Crystal & Symmetry & System & Functional & Remark & Result \\
\hline
Co-Ni-Al compound CoNi$_{4}$Al$_{5}$ & C2/m & - & PBEsol & without LO-TO splitting & highest optical phonon frequency at Γ 364 cm⁻¹ \\
La-Ru-Fe compound La$_{2}$Ru$_{3}$Fe & R-3m & Ba dopant on a La site, 1 in 8 & PBEsol+DMFT & - & max. long-lived d moment (PM state) 2.263 μB; largest instantaneous d-electron local moment 2.602 μB \\
HfNi9Si2 & P4/mmm & - & r2SCAN+SOC & - & near-Fermi-level density of states (DOS, window half-width ≈ 0.4 eV) 0.558 states/eV per atom \\
vanadium cobalt nickel silicide VCoNi$_{2}$Si$_{5}$ & Imm2 & (010) surface, 5.7 Å film & TM & - & near-Fermi-level density of states (DOS, window half-width ≈ 0.2 eV) 0.570 states/eV per atom \\